Computed values

1. InSbTe2(10-10) surface (R-3m, rhombohedral), 7.7 Å film: WC calculated energy band gap 0.42 eV
2. NaMnSi2O6 (C2/c, monoclinic), neutral oxygen vacancy (VO) (site 1 of 3), 40-atom cell, from the pure elements: DFT-r2SCAN defect formation energy 5.45 eV
3. La2AuGe, slab model of the (110) surface, about 10 Å thick (on the ordered crystal's own axes), with Lu for the outermost La: vdW-DF-cx DOS near E_F (about ±0.2 eV) 0.907 states/eV per atom
4. Y6P3TeSe2 (P-1), As substituting for P (site 2 of 2), 1 in 9: MS0 DOS near E_F (about ±0.4 eV) 0.314 states/eV per atom
5. LaMgPd2Hg (F222): DFT-HSE06 calculated energy band gap 0.00 eV
6. TaMoCo5Pt (Amm2, orthorhombic): DFT-r2SCAN lattice parameter a 4.235 angstrom, b 5.261 angstrom, unit-cell parameter c 8.905 angstrom
7. Mg2CdZn2S5 (I-4m2), (100) surface, 5.9 Å film: N12 E_vac − E_CBM 3.27 eV
8. pyrochlore-type In2Si2O7: rSCAN CBM effective mass 0.30 mₑ
9. D03 Fe3Ga: DFT-PBEsol DOS near E_F (about ±0.4 eV) 0.992 states/eV per atom, spin polarization near the Fermi level -24.51 %, maximum site-projected spin moment 2.412 Bohr magnetons [experimental value: ordered moment = 2.18 μB (for Fe, 298 K, site D)]
10. Cd6HgS4Se3 (R3m, rhombohedral), neutral interstitial sulfur (S_i), 42-atom cell, from the pure elements: DFT-PBEsol defect formation energy 1.24 eV
11. In5As2Sb3(010) surface (Cm, monoclinic), 6.7 Å film: DFT (LDA) ionization energy 4.89 eV
12. MgCd5STe5 (P3m1, trigonal): M06-HF calculated largest eigenvalue gap in the neighborhood of the Fermi level 6.334 eV, calculated highest occupied to lowest unoccupied eigenvalue gap 6.334 eV
13. In4Ga4SSe7 (Cm), neutral S-on-In antisite (site 3 of 4), 48-atom cell: r2SCAN+D3(BJ) calculated largest eigenvalue gap in the neighborhood of the Fermi level 0.837 eV, calculated highest occupied to lowest unoccupied eigenvalue gap 0.000 eV
14. SrPtAl2Si (I4mm, tetragonal): PET-OMAD-S (machine-learned potential) lowest ω_opt(Γ) (< 0 if imaginary) 110.9 cm-1
15. ZnTiNb2O8 (P2, monoclinic), neutral oxygen vacancy (VO) (site 3 of 4), 24-atom cell: DFT-r2SCAN calculated largest eigenvalue gap in the neighborhood of the Fermi level 2.176 eV, calculated highest occupied to lowest unoccupied eigenvalue gap 0.604 eV
16. Co3Pt4Ni2 (C2/m): EAM (force field) atomic volume 12.5 Å3/atom